DFT results

acetic acid adsorbed on amorphous SiO2 with 4.1 OH per nm² (coverage 0.69 per nm², intact) was studied in CCSD(T)-corrected RPA+rSE//r2SCAN+rVV10 (remark: this method missed its lab check; one small patch, and a learned potential made the glass; the surface is metastable, as it has a lower form), where its adsorption energy (negative if bound) equals -0.99 eV.